Simulation summary

hydrogen transfer from cyclo[C(CH3)N(CH3)SiH2N(CH3)]* to the Ni/Si-terminated NiSi(010) surface (axes b < a < c), giving cyclo[C(CH3)N(CH3)SiHN(CH3)]* + H* was studied in optB88-vdW//rev-vdW-DF2 (remark: not checked against measurements), where its reaction energy with each species adsorbed separately equals -0.29 eV.
Within HSE06-D3(BJ)//r²SCAN+rVV10, the reaction GeH4(g) → GeH3* + H* (dissociative adsorption; GeH3 goes to the Al adatom and H to the N rest atom) at an adatom and the nearest rest atom (bare Al and bare N) on clean AlN(000-1) 2x2, Al adatom model (periodic surface cell, 1.00 nm²) (remark: not checked against measurements; other bonds change too; the product isn't quite the equation's) is found to have an E_rxn (product vs. separated reactants) of -2.30 eV.
the conversion of adsorbed HCOOH to adsorbed CHOH plus adsorbed oxygen on Ru(0001) covered beforehand by 0.6 p-cymene per nm² (1.59 nm² cell, cymene: p-cymene) was studied in r²SCAN+rVV10//rev-vdW-DF2 (remark: not checked against measurements; an adsorbed state may be short-lived), where its reaction energy with each species adsorbed separately equals -0.72 eV.
bond cleavage in adsorbed SiH3Br yielding SiH3* + Br* on the Mo/Si termination of tetragonal MoSi2(110) was studied in RPBE//rev-vdW-DF2 (remark: not checked against measurements), where its reaction energy with each species adsorbed separately equals -0.17 eV.
Within rev-vdW-DF2, the reaction Al(CH3CH(CH2)CH3)(EtCp)* → Al(CH3CH(CH2)CH3)* + (EtCp)* on Al-terminated Ni2Al3(10-11) (remark: this method puts whole depositions too far uphill; an adsorbate's ring lies on the surface, and has nearly left its metal) is found to have a reaction energy with each species adsorbed separately of -0.89 eV.
the reaction AlH2(acac)* → AlH2* + acac* on Al/Cu-terminated η2-CuAl(001) (axes b < c < a) (acac: acetylacetonate) was studied in RPBE//rev-vdW-DF2 (remark: this method puts whole depositions too far uphill), where its reaction energy with each species adsorbed separately equals 0.42 eV.
Within r²SCAN+rVV10//rev-vdW-DF2, the fragmentation SiH3OCH3(a) → CH3O(a) + SiH3(a) on (210)-oriented HfSi with silicon termination (axis convention b < c < a) (remark: not checked against measurements) is found to have a reaction energy with each species adsorbed separately of -0.14 eV.
Within rev-vdW-DF2, the decomposition step of surface-bound cyclic C(O)CHCHCHCHCH to cyclic CCHCHCHCHCH plus adsorbed O on Rh(100) (remark: not checked against measurements) is found to have a reaction energy with each species adsorbed separately of 0.65 eV.